First-principles data

crystal & case & theory & remark & result \\
\hline
isolated system of one neutral titanium atom and one neutral tungsten atom & lowest-energy state found, zero impact parameter, as a function of c.m. collision energy & scalar-relativistic LDA & not checked against measurements & turning-point distance for a collision energy of 300 eV 0.833 Å; turning-point distance for a collision energy of 1000 eV 0.620 Å; turning-point distance for a collision energy of 3000 eV 0.4444 Å \\
amorphous Ga2O3 & O atom (bonded to 3 Ga at 1.85 to 1.88 Å), defect-free, quenched sample 3 & r2SCAN with semicore states & such values missed their lab check; a learned potential made the glass & ¹⁷O quadrupole coupling C_Q (eQV_zz/h) 5.85 MHz \\
clean copper (111) surface & reaction [C4H10O3P]* + MoO2Cl2 → Cl* + [C4H10O3P]MoO2Cl* at a full inhibitor layer of butylphosphonic acid (bound by BuPO3H2 → PC4H10O3* + ½ H2; 5.4 per nm²), lateral cell area: 1.48 nm² & rev-vdW-DF2//r2SCAN+rVV10 & not checked against measurements; a higher saddle may lie on the way; from a constrained structure, not a true saddle; the top may be a constrained point on the way into the layer & transition-state energy relative to the separated reactants 1.39 eV \\
amorphous In-Zn oxide (In:Zn = 2:1) & O atom (bonded to 1 In and 3 Zn; 3.28 Å from the defect) at an O vacancy (charge 0; the missing O was bonded to 2 In and 2 Zn; nearest metals In at 1.7 Å, Zn at 2.2 Å, In at 2.4 Å, Zn at 2.6 Å and Zn at 3.3 Å) & DFT (r2SCAN) & not checked against measurements; a learned potential made the glass; with the core hole its sign may differ & initial-state oxygen 1s core-electron binding energy minus its mean value in the film without defects -0.27 eV; O 1s BE shift (initial state only, same atom, defective minus pristine) -0.29 eV \\
monoclinic HfO2 & H interstitial defect, net charge +1 e & DFT (r2SCAN) & - & nearest-neighbor H–O distance 0.98 Å; spring constant for stretching between hydrogen and the closest oxygen atom 40.7 eV/Å²; d(H–O) for the 2nd closest O atom 1.90 Å; H–O stretching force constant for the 2nd nearest O atom -0.9 eV/Å²; H–O distance (3rd nearest O atom) 2.28 Å; k_stretch(H–O) for the 3rd nearest O -0.5 eV/Å² \\
a-InGaZnO4 (cooling rate 3 K/ps) & Ga atom (bonded to 5 O; 3.63 Å from the defect) at interstitial H (charge +1; as a hydroxyl; nearest metals Ga at 2.3 Å, In at 2.5 Å, In at 2.8 Å, In at 3.1 Å and Zn at 3.2 Å) & DFT (r2SCAN) & such values missed their lab check; a learned potential made the glass & C_Q(⁷¹Ga) -12.4 MHz; η (EFG) 0.13 \\
monolayer MoS2 sandwiched between two WS2 monolayers in AbA BcB CbC registry (lettered from the bottom) & bottom-up stacking notation, uppercase anions, strained into a commensurate 1×1 cell & HSE06 on r2SCAN+rVV10 geometries & not checked against measurements & energy of the valence band top at the Gamma point measured from the vacuum level above -5.741 eV; contribution of layer 1 from the bottom to the valence band maximum 23 %; contribution of layer 2 from the bottom to the valence band maximum 49 %; contribution of layer 3 from the bottom to the valence band maximum 28 %; conduction band minimum at K relative to the top vacuum level -4.214 eV; CBM weight on layer 1 from the bottom 0.00 % \\
amorphous gallium zinc oxide with an atomic Ga:Zn ratio of 1:1 & Zn atom (bonded to 4 O; 2.90 Å from the defect) at an O vacancy holding one H (charge -1; as H on metal; the missing O was bonded to 2 Ga and 2 Zn; nearest metals Ga at 1.5 Å, Ga at 1.6 Å, Zn at 1.9 Å, Zn at 2.4 Å and Zn at 2.9 Å) & HSE06 on r2SCAN geometries & such values missed their lab check; a learned potential made the glass; metals trap two of the electrons, and in HSE06 such forms are almost never as stable as charge +1 & ⁶⁷Zn quadrupolar coupling constant C_Q 23.2 MHz \\